DFT results

Crystal; Space group; System; Functional; Remark; Total spin magnetic moment of the cell [μ_B]; Highest spin moment of any atom [μ_B]
tetragonal O₃PbV; -; O-site N (1-fold site), 1-in-18 replacement; PBE; -; 1; 0.985
Al₂AsGaP₂; P3m1, No. 156; Al-site Pb (next to 3 As and 1 P), 1-in-8 replacement; PBE; doubtful; 0.000; 0.000